CuAu-ordered Ga0.5Al0.5As [P-4m2], point defect Mn_i, an ordered alloy by DD-RSH-CAM (remark: a lower state may be missing; a less sure level; less sure for a partly filled d or f shell; this method missed its lab check) -> ε(+2/+1) − E_v 1.64 eV, E_c − ε(+2/+1) 0.37 eV
tetragonal perovskite BaTiO3, point defect Ag_Ti by G0W0 from r2SCAN + r2SCAN relaxation energies (remark: the perfect host is probably unstable at 0 K; less sure for a partly filled d or f shell; the host's gap is unsure; not converged with the cell's size; not checked against measurements) -> ε(-1/-2) − E_v 1.05 eV, ε(-2/-3) − E_v 1.78 eV